DFT results

- Mn5Si3-type Y₅Si₃: optB88-vdW density of states within about 0.4 eV of the Fermi level 0.644 states/eV per atom
- B2 CuPd, Pt on the Cu site, 6.25% Pt-doped: r²SCAN density of states within about 0.4 eV of the Fermi level 0.927 states/eV per atom
- AlGe₁₃C₂ (No. 1), distant pair: HSE12s density of states within about 0.4 eV of the Fermi level 0.121 states/eV per atom
- WHf₁₁O₃ (No. 1), distant pair: r²SCAN density of states within about 0.4 eV of the Fermi level 0.575 states/eV per atom
- PdCoGe₄ (No. 166), neutral Pd vacancy, supercell size: 24 atoms: HSE06 density of states within about 0.4 eV of the Fermi level 0.304 states/eV per atom
- ZnIr₉V₂ (No. 123), Cu on the Zn site, 1 of 4 replaced: SOGGA density of states within about 0.4 eV of the Fermi level 0.771 states/eV per atom
- Ga₄Pt₄Ca₃ (No. 121): HSE06 density of states within about 0.4 eV of the Fermi level 0.265 states/eV per atom
- NiPt₂Ta (No. 22): HISS density of states within about 0.4 eV of the Fermi level 0.263 states/eV per atom
- WPd12In3 (P4/mmm), neutral Pd vacancy (site 5 of 5), 32-atom cell: rev-vdW-DF2 density of states within about 0.4 eV of the Fermi level 0.504 states/eV per atom
- CuCa₂O₃ (No. 71), Mg on the Ca site, 1 of 10 replaced: PBEsol density of states within about 0.4 eV of the Fermi level 0.128 states/eV per atom
- Ge6C (C2/m), Sb substituting for Ge (site 5 of 6), 1 in 24: r2SCAN+SOC density of states within about 0.4 eV of the Fermi level 0.090 states/eV per atom
- Al₆Ni₃NbTa₂ (No. 8): r²SCAN density of states within about 0.4 eV of the Fermi level 0.596 states/eV per atom
- Sn₃GaZr₅ (No. 193), Ti on the Zr site (8-fold site), 1 of 20 replaced: r²SCAN density of states within about 0.4 eV of the Fermi level 0.606 states/eV per atom
- Pt3B2 (R-3c), C substituting for B, 1 in 16: MS0 density of states within about 0.4 eV of the Fermi level 0.169 states/eV per atom
- CoV₇ (No. 229): LDA density of states within about 0.4 eV of the Fermi level 1.341 states/eV per atom
- Pd₂LuSi₂ (No. 139), Pt on the Pd site, 1 of 10 replaced: PBEsol density of states within about 0.4 eV of the Fermi level 0.488 states/eV per atom
- AlNiRuMn (No. 216), neutral Ni-on-Mn antisite, supercell size: 32 atoms: r2SCAN+rVV10 density of states within about 0.4 eV of the Fermi level 0.483 states/eV per atom, spin polarisation near the Fermi level 67.42 %, net spin moment of the cell 31 μB, largest spin moment on one atom 3.510 μB
- LaYAl2 (P4/mmm), Cd substituting for Al, 1 in 16: HSE06 density of states within about 0.4 eV of the Fermi level 0.367 states/eV per atom
- Ga₃Pd₂RhMg₃ (No. 189), Sn on the Mg site, 1 of 9 replaced: r²SCAN density of states within about 0.4 eV of the Fermi level 0.362 states/eV per atom
- Cu₂UGe₂ (No. 139): PBEsol density of states within about 0.4 eV of the Fermi level 1.381 states/eV per atom, spin polarisation near the Fermi level 72.38 %, largest spin moment on one atom 2.140 μB [observed: ordered moment = 1.6 μB (ThCr2Si2 type, for U)]
- In₃Rh₂La₃ (No. 157), Cd on the In site, 1 of 9 replaced: rev-vdW-DF2 density of states within about 0.4 eV of the Fermi level 0.718 states/eV per atom
- Ga₆Cu₄La (No. 187), neutral Ga vacancy (12-fold site), supercell size: 33 atoms: HISS density of states within about 0.4 eV of the Fermi level 0.232 states/eV per atom
- LaCd₄Sr₃ (No. 123): vdW-DF-cx density of states within about 0.4 eV of the Fermi level 0.787 states/eV per atom
- In₈NiMg₂ (No. 123): LDA density of states within about 0.4 eV of the Fermi level 0.418 states/eV per atom